DFT results

Calculations on a Zn atom (bonded to 4 O; 3.47 Å from the defect) at an O vacancy holding one H (charge +1; as H on metal; the missing O was bonded to 3 In and 1 Zn; nearest metals In at 2.1 Å, In at 2.3 Å, In at 2.4 Å, Zn at 2.4 Å and Zn at 3.0 Å) in amorphous InGaZnO4 with DFT-r2SCAN (remark: not checked against measurements; a learned potential made the glass; without the cell's charged background, about 0.2 eV higher per unit of positive charge; with the core hole its sign may differ) yield an initial-state Zn 1s binding energy relative to the average for zinc in the defect-free film of -0.50 eV and an initial-state chemical shift of the Zn 1s XPS binding energy from the same atom's defect-free value of 0.01 eV.